Calculated properties

hybrid DFT (HSE06) predicts that the Ga_Al–H_i complex in wurtzite AlN has a metastable donor level (1+/0) above Ev of 4.06 eV, a metastable donor ionization energy (1+/0) of 1.54 eV, a metastable acceptor ionization energy (0/1-) of 2.37 eV and a metastable acceptor level (0/1-) below Ec of 3.23 eV.

DFT (r2SCAN) predicts that orthorhombic CaVO3 (space group Pnma) has a total magnetic moment per atom of 0.20 Bohr magnetons per atom.

DFT (r2SCAN) predicts that a (100)-oriented CoNiAs4 surface (space group P2/m) (top layer half a layer of Ni, then As) has a WF of 4.69 eV.

r2SCAN+U predicts that a random alloy of Fe0.5Al0.5BO3 (space group R-3c) has a V/N of 8.5 Å3/atom.